O vacancy with added N near the amorphous SiO2/amorphous InGaZnO4 interface (at a depth of 6.4 Å in amorphous InGaZnO4 from interface 1) was studied in r2SCAN meta-GGA (remark: one site in one model; a nearby site is lower; a lower state of another sort isn't counted; a lower structure may be missing; the defect moves or rebonds away from this site; includes a wider rearrangement of the stack; an unsure charge correction; not checked against measurements), where its ΔE of the passivation reaction with N2 molecules as reference, EF = midgap of a-InGaZnO4 (ΔE < 0 exothermic) equals 0.11 eV and its passivation reaction energy at the midgap Fermi level of amorphous InGaZnO4, NH3 consumed and 3/2 H2 formed (negative if exothermic) equals 1.10 eV.

O vacancy with added N near the amorphous HfO2/amorphous SiO2 interface (at a depth of 1.5 Å in amorphous SiO2 from interface 1) was studied in r2SCAN meta-GGA (remark: one site in one model; not checked against measurements), where its ΔE of the passivation reaction with N2 molecules as reference, EF = midgap of a-HfO2 (ΔE < 0 exothermic) equals -1.28 eV and its passivation reaction energy at the midgap Fermi level of amorphous HfO2, NH3 consumed and 3/2 H2 formed (negative if exothermic) equals -0.29 eV.